When BaNiAuP (space group P4/nmm) is calculated with PBEsol (remark: without LO-TO splitting), the top zone-centre optical mode is 329 1/cm.
We ran HSE06 on the (010) facet of Mg2Se3TeZn2 (space group Cm) (10.4 Å thick) and found that its surface energy per unit area is 0.4 J m-2.
We ran r2SCAN on AlHf2N (space group R-3m) and found that its unit-cell edge length a is 3.167 Å, its unit cell dimension c is 21.55 Å, its ρ is 10.59 g/cm³, its avg. NN distance r_NN is 2.410 Å and its average bond length from Al to its 12 closest atoms is 3.059 Å.
We ran rVV10 on As substituting for Se in W2SeTe3 (space group P-3m1) (1 in 8) (remark: doubtful: the moment doesn't fit the electron count, so bands are partly filled on this k-mesh) and found that its M_tot per cell is 0.775 μB and its highest spin magnetic moment among all atomic sites is 0.106 μB.